First-principles data

| Formula | Space group | System | expt. | Method | Remark | Result |
|---|---|---|---|---|---|---|
| Ta3SBr7 | Cm | +1.5% uniaxial strain along [010] | - | LDA | - | calculated minimum vertical band gap 0.763 eV |
| LaSO | Cmce | - | - | evGW0@r²SCAN | - | calculated minimum vertical band gap 4.114 eV |
| Zn2WO4 | C2/c | - | - | r2SCAN | - | calculated minimum vertical band gap 1.389 eV |
| InAl3SbAs3 | P3m1 | +2% equibiaxial strain in (0001), other strain components zero | - | WC | - | calculated minimum vertical band gap 0.265 eV |
| tin(IV) selenide | R-3m | uniaxially strained by +2% along [11-20] | SnSe2 (phase not stated): smallest direct gap = 1.97 eV (single crystal, 77 K, allowed direct transitions, n-type, optical absorption) | HSE03 | - | calculated minimum vertical band gap 1.137 eV |
| CaCd5As4 | P-3m1 | fixed CaMg5As4 cell | - | MVS | - | calculated minimum vertical band gap 1.251 eV |
| C4Br4S3 | P-1 | - | - | HSE06+D3(BJ) | - | calculated minimum vertical band gap 2.609 eV; harmonic mean of the directional hole effective masses 2.803 m_0; VRH shear modulus G 4.92 GPa; aggregate Young's modulus Y (VRH) 12.77 GPa; Hill-averaged Poisson ratio 0.298 |
| In2ScBN4 | R3m | - | - | AM05 | - | calculated minimum vertical band gap 0.892 eV |
| ZrSnSSe3 | Cm | +1.6% equibiaxial strain in (100), other strain components zero | - | HSE06+D3(BJ) | doubtful | calculated minimum vertical band gap 0.593 eV |
| Ag2ZnSiTe4 | I-42m | - | - | HSE06 | - | calculated minimum vertical band gap 0.919 eV |
| C4H12I4N2 | P-1 | - | - | r²SCAN+rVV10 | - | calculated minimum vertical band gap 1.997 eV |
| C2H2Cl4 | P21/c | at 1 GPa | - | GW (G0W0 from r²SCAN) | - | calculated minimum vertical band gap 8.329 eV |
| SnCdSeTe | P63mc | - | - | HSE06 | - | calculated minimum vertical band gap 0.814 eV; harmonic mean of the directional hole effective masses 0.297 m_0 |
| C26H26Br2N2S3 | P-1 | - | - | DSH | - | calculated minimum vertical band gap 2.055 eV |
| HgGaAlSe3Te | P1 | - | - | HSE06 | - | calculated minimum vertical band gap 2.011 eV; harmonic mean of the directional hole effective masses 0.323 m_0 |
| ordered Mg0.5Zn0.5Se | R3m | +2.4% equibiaxial strain in (10-10), other strain components zero | - | GW (G0W0 from PBEsol) | - | calculated minimum vertical band gap 2.413 eV |
| Ba2YInAg2S2Se4 | C2/m | uniaxially strained by +1.5% along [100] | - | r²SCAN0 | - | calculated minimum vertical band gap 2.322 eV |
| CsRbLi2SSe | Amm2 | - | - | HSEsol | - | calculated minimum vertical band gap 2.669 eV |
| SrAl2ZrO6 | R32 | - | - | PBE0-1/3 | - | calculated minimum vertical band gap 6.608 eV |
| BeZn4S3Se2 | R3m | - | - | CAM-B3LYP | - | calculated minimum vertical band gap 5.412 eV |
| tetrapotassium cadmium hexachloride | R-3c | biaxial ε∥ = +3%, (0001) plane | - | GW (G0W0 from r²SCAN) | - | calculated minimum vertical band gap 6.946 eV |
| scandium(III) oxide | R-3 | - | Sc2O3 (Ia-3): band gap = 6.0 eV (approximate) | PBEsol | - | calculated minimum vertical band gap 4.112 eV |
| SnO2 | P-3m1 | - | SnO2 (P42/mnm): band gap = 3.5 eV (approximate) | HSE06 | - | calculated minimum vertical band gap 3.591 eV |
| HgZn5S5Se | P3m1 | uniaxially strained by -1.6% along [0001] | - | AM05 | - | calculated minimum vertical band gap 1.045 eV |
| BaMg2Si2O7 | C2/c | biaxial ε∥ = +3%, (001) plane | - | LDA | - | calculated minimum vertical band gap 4.426 eV |
| arsenic(III) selenide | - | 2D sheet, -1.2% in-plane biaxial strain | - | rev-vdW-DF2 | - | calculated minimum vertical band gap 0.870 eV |
| RbInI4O12 | C2 | +1% biaxial strain in the (001) plane | - | r2SCAN | - | calculated minimum vertical band gap 3.618 eV |
| SiN2 | Pa-3 | biaxial ε∥ = -2.4%, (001) plane | - | HSE06 | - | calculated minimum vertical band gap 7.401 eV; harmonic mean of the directional hole effective masses 0.678 m_0; strain energy 25.67 meV per atom; direction-averaged in-plane stress σip (positive for tension) -24.75 GPa |
| AuAgC4P4 | P2/c | - | - | PBEsol | - | calculated minimum vertical band gap 1.243 eV |
| CaCr2O5 | P21/m | fixed SrCr2O5 cell | - | HSE06 | doubtful | calculated minimum vertical band gap 2.299 eV |
| HfTiS3Se | Pm | biaxial ε∥ = +1.5%, (100) plane | - | r2SCAN | - | calculated minimum vertical band gap 0.579 eV |
| Rb2NaP | P63/mmc | - | - | B1WC | - | calculated minimum vertical band gap 1.084 eV |